First-principles data

1. Ag5 Ga4 Sr2 in Fmmm, orthorhombic: DFT (r2SCAN) Drude plasma energy ħΩ_p 4.06 eV, Fermi velocity vF (rms) 6.03 ×10⁵ m/s, resistivity–mean free path product (ρλ) 19.3 ×10⁻¹⁶ Ω m², lowest plasma frequency ωp 3.71 eV, highest plasma frequency ωp in any direction 4.60 eV, ρλ product along the best axis 15.3 ×10⁻¹⁶ Ω m²
2. Ag2 Ba1 Br4 in I-42d, tetragonal: r²SCAN+rVV10 conduction-band effective mass parallel to the ab plane 0.34 m0, electron m* (∥ c) 0.33 m0